{"compound": "hydroxylated α-Al2O3(0001), with 15.3 bridging OH per nm²", "system": "reaction O-H* + AlBr3 → O-AlBr2* + HBr (first ligand exchange), 1.37 nm² cell", "method": "RPBE//r²SCAN+rVV10", "remark": "not checked against measurements", "ΔE_ads before reaction (negative if bound) [eV]": -1.25, "reaction energy after desorption of the gaseous product, relative to the separated reactants [eV]": -0.59, "best-site reaction energy including product desorption, from separated reactants to separated products (best of the sites found) [eV]": -0.68, "energy of the adsorbed products relative to the separated reactants, before desorption [eV]": -0.79, "desorption energy E_des (gaseous product) [eV]": 0.20}